Calculations on the (1 0 2) facet of HfTi3O8 [#4] with r2SCAN meta-GGA yield an Ead (intact CH4, r2SCAN) of -0.29 eV.